Crystal  Symmetry  lab value  Functional  Result
Sr2AlNbO6  Fm-3m  -  DFT-r2SCAN  density 5.50 g/cm³; energy above competing phases -47 meV/atom; cohesive energy 6.36 eV/atom
Pr2Sc3S6  C2/m  -  r2SCAN+rVV10  density 4.20 g/cm³; energy above competing phases 33 meV/atom; states at Fermi level 0.43 per eV per atom
K2Sn2S3  I213  -  r2SCAN+rVV10  density 3.13 g/cm³; energy above competing phases 46 meV/atom; cohesive energy 3.49 eV/atom
AgAuHg  I4mm  -  r2SCAN+rVV10  density 15.13 g/cm³; energy above competing phases 63 meV/atom; cohesive energy 2.56 eV/atom; states at Fermi level 0.30 per eV per atom
BaNd2PdO5  P4/mbm  -  DFT-r2SCAN  density 7.51 g/cm³; energy above competing phases -36 meV/atom
ZnTe  Cmcm  ZnTe (F-43m): cohesive energy = 106.3 kcal/mol; ZnTe (zincblende, F-43m): density = 5.6 g/cm³ (300 K)  r2SCAN+rVV10  density 6.60 g/cm³; energy above competing phases 271 meV/atom; cohesive energy 2.36 eV/atom; states at Fermi level 0.26 per eV per atom
ZrWCo  Imma  -  DFT-r2SCAN  density 11.34 g/cm³; energy above competing phases 155 meV/atom; cohesive energy 6.18 eV/atom; states at Fermi level 0.95 per eV per atom
zero-dimensional perovskite Cs4SnBr6  -  -  DFT-r2SCAN  density 3.93 g/cm³; energy above competing phases -15 meV/atom; cohesive energy 3.01 eV/atom
Tb5Al3  P63/mcm  -  DFT-PBEsol  density 7.01 g/cm³; energy above competing phases 83 meV/atom; states at Fermi level 1.26 per eV per atom
K2Cu3S2Br  R-3m  -  r2SCAN+rVV10  density 3.33 g/cm³; energy above competing phases 30 meV/atom; cohesive energy 3.64 eV/atom
MgZn2As2  P42/nmc  -  DFT-r2SCAN  density 4.76 g/cm³; energy above competing phases 24 meV/atom; cohesive energy 2.49 eV/atom
vanadium(III) oxyfluoride (VOF)  P21/m  VOF (rutile, P42/mnm): density = 4.41 g/cm³ (X-ray density, X-ray cell)  r2SCAN+U+rVV10  density 4.75 g/cm³; energy above competing phases 20 meV/atom
Ba2Bi3  I-43d  -  DFT-r2SCAN  density 6.95 g/cm³; energy above competing phases 216 meV/atom; cohesive energy 2.91 eV/atom; states at Fermi level 0.95 per eV per atom
GaAl2SI5  P-1  -  DFT-r2SCAN  density 3.02 g/cm³; cohesive energy 2.88 eV/atom
Nd2PdPtO5  P2/m  -  DFT-r2SCAN  density 9.11 g/cm³; energy above competing phases -12 meV/atom
tetragonal γ-lithium aluminium oxide  -  density = 2.61 g/cm³ (γ, theoretical (X-ray) density, from crystallographic data)  DFT-r2SCAN  density 2.63 g/cm³; energy above competing phases 11 meV/atom; cohesive energy 5.67 eV/atom
rhodium ditelluride (RhTe2)  Pnma  RhTe2 (pyrite, Pa-3): density = 8.84 g/cm³ (polycrystal)  DFT-r2SCAN  density 8.16 g/cm³; energy above competing phases 25 meV/atom; cohesive energy 3.77 eV/atom; states at Fermi level 0.41 per eV per atom
AgMn2InSe4  I-4  -  r2SCAN+rVV10  density 5.19 g/cm³; energy above competing phases 16 meV/atom; cohesive energy 3.64 eV/atom
LiSc3O3  Pm-3m  -  DFT-r2SCAN  density 3.76 g/cm³; energy above competing phases 118 meV/atom; cohesive energy 5.82 eV/atom; states at Fermi level 0.49 per eV per atom
LaYO2Te  I4mm  -  DFT-r2SCAN  density 6.18 g/cm³; energy above competing phases 21 meV/atom; cohesive energy 6.46 eV/atom
Cu2B2SeS3  C2  -  DFT-r2SCAN  density 4.57 g/cm³; energy above competing phases 21 meV/atom; cohesive energy 4.31 eV/atom
FeIr  P4/mmm  -  DFT-r2SCAN  density 15.45 g/cm³; energy above competing phases 11 meV/atom; states at Fermi level 0.50 per eV per atom
aluminium nitride (AlN)  -  density = 3.26 g/cm³ (wurtzite, 300 K), cohesive energy = 5.76 eV per atom (heats of formation)  r2SCAN+rVV10  density 3.28 g/cm³; energy above competing phases -1654 meV/atom; cohesive energy 5.95 eV/atom
CdZn7Se8  F-43m  -  DFT-r2SCAN  density 5.32 g/cm³; energy above competing phases 12 meV/atom; cohesive energy 2.80 eV/atom
Ba4Bi2Te  I-42d  -  r2SCAN+rVV10  density 6.20 g/cm³; energy above competing phases -44 meV/atom; cohesive energy 3.85 eV/atom
Hf3BeBN2  R3m  -  DFT-r2SCAN  density 12.20 g/cm³; energy above competing phases -21 meV/atom; cohesive energy 6.98 eV/atom; states at Fermi level 0.15 per eV per atom
NaCuO2  Cmcm  -  r2SCAN+U  density 4.26 g/cm³; energy above competing phases 6 meV/atom
B2 HfRu  Pm-3m  -  DFT-r2SCAN  density 13.77 g/cm³; energy above competing phases -289 meV/atom; cohesive energy 7.19 eV/atom; states at Fermi level 0.17 per eV per atom
Bi2FeGaO6  R3  -  r2SCAN+U  density 8.58 g/cm³; energy above competing phases 36 meV/atom
ScBi2  P4/nmm  -  DFT-r2SCAN  density 9.17 g/cm³; energy above competing phases 210 meV/atom; cohesive energy 3.22 eV/atom; states at Fermi level 0.63 per eV per atom
ScZrN2  P4/mmm  -  DFT-r2SCAN  density 5.82 g/cm³; energy above competing phases 22 meV/atom; cohesive energy 6.90 eV/atom; states at Fermi level 0.21 per eV per atom
Hf2InP  P63/mmc  -  DFT-r2SCAN  density 10.15 g/cm³; energy above competing phases 20 meV/atom; cohesive energy 5.49 eV/atom; states at Fermi level 0.29 per eV per atom